Calculated properties

According to rVV10, monoclinic ordered In0.5Al0.5Cl3 (C2) has an average electron effective mass of 0.69 m_e.